According to r²SCAN, RuOsIr2 (No. 160) has a mass density of 20.04 g cm⁻³, an energy relative to the most stable decomposition products of 14 meV atom⁻¹, an energy of cohesion of 7.19 eV/atom and a DOS at the Fermi level of 0.76 per eV per atom.
According to r2SCAN+U, CaCeUO6 (No. 156) has a mass density of 7.19 g cm⁻³.
In the lab, KTeF5 (Pbcm) shows a density of 3.57 g/cm³ (single crystal, X-ray density). According to r²SCAN, KTeF5 (Pbcm) has a mass density of 3.58 g cm⁻³, an energy relative to the most stable decomposition products of -42 meV atom⁻¹ and an energy of cohesion of 3.65 eV/atom.
At the r2SCAN+rVV10 level, 2H-AgInO2 (P63/mmc) shows a mass density of 7.25 g cm⁻³ and an energy of cohesion of 4.15 eV/atom.